{"compound": "rhombohedral Bi2Sb2Se3Te3", "space_group": "R-3m, No. 166", "system": "R-3m site ordering, fraction of unlike pairs = 20%", "method": "rev-vdW-DF2", "energy relative to the R-3m ordering with 0% unlike pairs [meV per atom]": 5.105}